Within HSE06 hybrid DFT, Sc3SeTe2 (Immm) is found to have a theoretical electronic band gap of 0.00 eV. Cu$_2$AlBSe$_4$ (No. 82) (-3% uniaxial strain along [001]) was studied in PET-MAD-S 1.6 (machine-learned potential), where its ΔE vs. the undeformed cell equals 3.318 meV/atom and its applied uniaxial stress (σ > 0 for tension) equals -1.789 GPa. AlN (aluminum nitride) (No. 160) (-0.8% uniaxial strain along [0001]) was studied in PET-OMat-S (machine-learned potential), where its ΔE vs. the undeformed cell equals 0.874 meV/atom and its applied uniaxial stress (σ > 0 for tension) equals -3.157 GPa. Within optPBE-vdW, W2MoAl (Ama2) is found to have an average volume per atom of 15.6 Å³ per atom. Cs2AgAs (Cmcm) (+3% biaxial strain in the (001) plane) was studied in DFT (PBEsol) (remark: doubtful), where its mean clamped-ion dielectric constant equals 7.342 and its static refractive index n(0) averaged over directions equals 2.710. Within HSE06 hybrid DFT, TiMo$_3$ (No. 225) is found to have a lowest zone-centre optic mode frequency (negative when imaginary) of 200.8 cm-1. SnGe3C4 (Amm2) was studied in HSE06 hybrid DFT (remark: doubtful: it includes the strain energy of another functional's geometry), where its enthalpy of mixing ΔH$_{mix}$ from the P42/mnm end members GeC and SnC equals 52.09 meV/atom. Within r2SCAN meta-GGA, ScTiCuGa (P4mm) is found to have a mean density of states in a window of roughly ±0.2 eV centred on E$_F$ of 0.882 states/eV per atom, an average electron speed at the Fermi level of 1.886 10⁵ m/s, an orientationally averaged unscreened plasma frequency of 2.838 eV, an in-plane Drude plasma frequency of 3.132 eV, an ω$_p$ ∥ c of 2.130 eV and an orientation-averaged ρλ product of 15.73 10⁻¹⁶ Ω m². YAu$_2$Ge$_2$ (No. 139) was studied in DFT (PBEsol) (remark: without LO-TO splitting), where its top zone-centre optical mode equals 288 cm-1. alpha-krypton difluoride (No. 139) (at 6 GPa) was studied in r2SCAN+rVV10, where its theoretical electronic band gap equals 3.01 eV. AgTaTe$_3$ (No. 63) was studied in PET-OMat-S (machine-learned potential), where its G$_{VRH}$ equals 21.97 GPa, its polycrystalline Young's modulus (Hill) equals 57.34 GPa, its Poisson's ratio (Voigt–Reuss–Hill average) equals 0.305, its polycrystalline P-wave velocity equals 3.048 km s⁻¹, its S-wave velocity of the polycrystalline material equals 1.615 km s⁻¹ and its elastic Debye temperature θ$_D$ equals 180.3 K. CdZn5STe5 (Cm) was studied in HSE06 hybrid DFT, where its average distance d$_{avg}$ from Te to the 4 nearest atoms equals 2.686 Å.